[HSE06 hybrid DFT] polar orthorhombic HfO2 in #29, defect pair of a substitutional F impurity at the O site and a substitutional Ti impurity at the Hf site (F_O–Ti_Hf), charge -1, spin 1, on the O site with 3 Hf at a mean 2.10 Å, about C1 symmetry, nucleus: Hf with 7 O at 2.06 to 2.23 Å, 3.32 Å from the atom with the most spin (remark: hardly checked against measurements for such a metal; the electron may be partly the host's own; the isotropic part lacks core polarization): principal ¹⁷⁷Hf hyperfine value (smallest in size) = 3.19 MHz, principal ¹⁷⁷Hf hyperfine value (middle in size) = 3.46 MHz, principal ¹⁷⁷Hf hyperfine value (largest in size) = 3.71 MHz